First-principles data

DFT (r2SCAN) run on AgZn2AlS4 (I-42m), (102) surface finished: surface energy = 0.56 J/m2
r2SCAN+rVV10 run on hexagonal InY2 (P63/mmc), (10-12) facet finished: surface energy = 1.27 J/m2